{"formula": "La₈YMg₂", "sg": "C2/m, #12", "xc": "r²SCAN", "E_form [eV/atom]": 0.0}
{"formula": "CaY2AlN", "sg": "P4/mmm", "xc": "r²SCAN", "optical reflectivity R at 450 nm [%]": 48, "optical reflectivity R at 550 nm [%]": 48, "optical reflectivity R at 633 nm [%]": 44, "optical reflectivity R at 650 nm [%]": 43}
{"formula": "BaAuIn", "sg": "P-6m2", "xc": "r²SCAN", "absolute value of eQV_zz/h at the indium nucleus [MHz]": 267, "In NQR frequency ν_NQR (highest line) [MHz]": 44.5}
{"formula": "CaMn4Si5O15", "sg": "P-1", "xc": "r2SCAN+U", "elastic stiffness C11 [GPa]": 201, "elastic stiffness C12 [GPa]": 75.9, "elastic stiffness C13 [GPa]": 62.8, "elastic stiffness C22 [GPa]": 164, "elastic stiffness C23 [GPa]": 70.5, "elastic stiffness C33 [GPa]": 190}
{"formula": "Tb2Ni5C3", "sg": "P4/mbm", "xc": "r²SCAN", "quasi-static Q_LSPR (−ε_1/ε_2) at 633 nm": 0.21, "solar absorptance of an opaque sample [%]": 49, "daylight transmittance of a 10 nm film [%]": 37, "energy width ΔE of the hyperbolic window [eV]": 0.00, "absorptive part ε_2 of the interband dielectric function averaged from 800 to 2500 nm": 33}
{"formula": "Sr₂MgPd₃Ga₄", "sg": "P-4m2, #115", "xc": "r²SCAN", "absorption cross section per unit volume of a small sphere in water from 400 to 700 nm [μm²/μm³]": 35, "absorption cross section per unit volume of a small sphere in water from 700 to 1350 nm [μm²/μm³]": 4.0}
{"formula": "K₂NiSb₂", "sg": "Cmcm, #63", "xc": "r2SCAN+rVV10", "electric field gradient V_zz at Ni [×10²¹ V/m²]": -5.78, "asymmetry parameter of the electric field gradient at Ni": 0.42, "absolute value of eQV_zz/h at the nickel nucleus [MHz]": 22.7, "Ni NQR frequency ν_NQR (highest line) [MHz]": 11.7, "electric field gradient V_zz at Sb [×10²¹ V/m²]": 28.4, "asymmetry parameter of the electric field gradient at Sb": 0.07}
{"formula": "PbMoO₃(SeO₃)", "sg": "P-1, #2", "xc": "r²SCAN", "elastic stiffness C45 [GPa]": 1.7, "elastic stiffness C46 [GPa]": -4.7, "elastic stiffness C56 [GPa]": -1.7}
{"formula": "Rb₂NiPd₂S₄", "sg": "Fmmm, #69", "xc": "r2SCAN with spin–orbit coupling", "spin-orbit-induced spin splitting in the valence band [meV]": 0.00, "spin-splitting parameter α of the valence band [eV Å]": 0.00, "SOC-induced conduction-band spin splitting [meV]": 0.00, "CB spin-splitting coefficient α [eV Å]": 0.00}
{"formula": "TbDySi₂O₇", "sg": "C2, #5", "xc": "r²SCAN", "O 2p electron count per atom (filled states)": 5.1, "barycentre of the filled part of the O 2p band referenced to the valence band edge E_v [eV]": -2.17}
{"formula": "Au₂GaGe", "sg": "R3m, #160", "xc": "r²SCAN", "N(E_F) including spin-orbit coupling [per eV per atom]": 0.38}
{"formula": "Y₈GeAs₃Se₄", "sg": "R-3m, #166", "xc": "r²SCAN", "shear modulus [GPa]": 52.6, "modulus of elasticity [GPa]": 129, "transverse contraction ratio": 0.23, "density [g/cm3]": 5.61, "bulk modulus [GPa]": 79.0, "universal anisotropy index (5G_V/G_R + K_V/K_R − 6)": 0.63}